Simulation summary

We ran TASK on an O vacancy defect near the interface of an amorphous Al₂O₃ film with a β-Ga₂O₃(2̄01) substrate (layer: amorphous Al₂O₃, distance from interface 1: 1.1 Å, bonded atoms: 3 Al) (remark: one site in one model; shallow levels aren't counted; a lower structure may be missing) and found that its stable charge with the Fermi level at the VBM of β-Ga2O3 is 2 e and its stable charge with the Fermi level at the CBM of β-Ga2O3 is 0.00 e.